Calculated properties

Calculations on TaMoTe4 [Pmn21] with r2SCAN+D4 yield a ρ$_{0λ}$ of 37.6 10⁻¹⁶ Ω m², a best-axis resistivity scaling figure of merit ρ$_{0}$ × λ of 21.3 10⁻¹⁶ Ω m², a resistivity × electron MFP, worst axis of 100.2 10⁻¹⁶ Ω m² and a current spin polarization P (majority minus minority) of 0.00 %. With r2SCAN, we obtain for Fe3NiSi [P213] a ρ$_{0λ}$ of 17.6 10⁻¹⁶ Ω m², a best-axis resistivity scaling figure of merit ρ$_{0}$ × λ of 17.6 10⁻¹⁶ Ω m², a resistivity × electron MFP, worst axis of 17.6 10⁻¹⁶ Ω m² and a current spin polarization P (majority minus minority) of 42 %. With r2SCAN, we obtain for LaIrSi$_{3}$ [I4mm] a ρ$_{0λ}$ of 19.2 10⁻¹⁶ Ω m², a best-axis resistivity scaling figure of merit ρ$_{0}$ × λ of 17.9 10⁻¹⁶ Ω m², a resistivity × electron MFP, worst axis of 20.0 10⁻¹⁶ Ω m² and a current spin polarization P (majority minus minority) of 0.00 %. With PBEsol, we obtain for Ni$_{3}$Cu$_{2}$Al [P$\bar{3}$m1] a ρ$_{0λ}$ of 12.5 10⁻¹⁶ Ω m², a best-axis resistivity scaling figure of merit ρ$_{0}$ × λ of 12.0 10⁻¹⁶ Ω m², a resistivity × electron MFP, worst axis of 13.5 10⁻¹⁶ Ω m² and a current spin polarization P (majority minus minority) of 0.00 %. Calculations on breithauptite (nickel antimonide) [P6$_{3}$/mmc] with r2SCAN yield a ρ$_{0λ}$ of 10.1 10⁻¹⁶ Ω m², a best-axis resistivity scaling figure of merit ρ$_{0}$ × λ of 9.9 10⁻¹⁶ Ω m², a resistivity × electron MFP, worst axis of 10.4 10⁻¹⁶ Ω m² and a current spin polarization P (majority minus minority) of 0.00 %. With r2SCAN, we obtain for Zr$_{3}$N$_{2}$ [R$\bar{3}$c] a ρ$_{0λ}$ of 21.1 10⁻¹⁶ Ω m², a best-axis resistivity scaling figure of merit ρ$_{0}$ × λ of 15.1 10⁻¹⁶ Ω m², a resistivity × electron MFP, worst axis of 26.4 10⁻¹⁶ Ω m² and a current spin polarization P (majority minus minority) of 0.00 %. With r2SCAN, we obtain for cubic SrVO$_{3}$ [Pm$\bar{3}$m] a ρ$_{0λ}$ of 19.0 10⁻¹⁶ Ω m², a best-axis resistivity scaling figure of merit ρ$_{0}$ × λ of 19.0 10⁻¹⁶ Ω m², a resistivity × electron MFP, worst axis of 19.0 10⁻¹⁶ Ω m² and a current spin polarization P (majority minus minority) of 100 %.